Calculated properties

Compound	Space group	Theory	Remark	Bulk over shear modulus	Longitudinal sound speed [km/s]	Transverse sound speed [km/s]	Mean sound speed [km/s]	Debye temperature [K]	Minimum lattice thermal conductivity [W/(m K)]
Ba3Sr3Ca	P63/m	r²SCAN	metallic, and in good metals electrons carry most of the heat	1.49	2.66	1.58	1.75	135	0.22
Y3Ag2Sn4	C2/m	r²SCAN	metallic, and in good metals electrons carry most of the heat	2.23	4.03	2.14	2.39	244	0.54
La2Pd4GaAl	P-3m1	r²SCAN	metallic, and in good metals electrons carry most of the heat	2.87	4.08	1.99	2.24	243	0.60
Hf2TiAuC	P4/mmm	r²SCAN	metallic, and in good metals electrons carry most of the heat	1.52	5.18	3.07	3.40	398	0.97